Relaxed structures from a DFT study of the gas-phase reaction Al(CH3CH(CH3)O)(CH3)2 + Si(OH)2(OSiH3)2 → Al(OSi(OH)(OSiH3)2)(CH3)2 + CH3CH(CH3)OH; second reactant: a molecular model of a geminal silanol, surface modeled: silica

They can include metastable forms and fragments. Learned potentials proposed many of the starting structures.

A free molecule (1 Al, 2 C, 13 H, 4 O and 3 Si atoms, singlet), relaxed in ωB97X-D3(BJ):
23
pbc="F F F"
Al -0.525 -0.996 -0.957
C -2.471 -1.16 -0.933
H -2.779 -2.194 -0.701
H -2.944 -0.51 -0.177
H -2.917 -0.912 -1.912
C 0.594 -1.808 -2.329
H 1.631 -1.433 -2.295
H 0.204 -1.618 -3.344
H 0.643 -2.904 -2.208
O 0.261 -0.76 0.645
Si 0.431 0.825 0.647
O -0.142 1.018 -0.955
H -0.686 1.763 -1.225
O 1.934 1.394 0.762
Si 3.418 0.762 0.41
H 3.37 0.048 -0.89
H 4.372 1.893 0.329
H 3.833 -0.174 1.483
O -0.514 1.686 1.632
Si -1.672 1.337 2.756
H -1.142 0.37 3.748
H -2.868 0.767 2.089
H -2.032 2.609 3.425
